Within PBEsol, the (11-20) surface of LaZnPS (R-3m) (10.8 Å film) is found to have an electron affinity of 3.1 eV.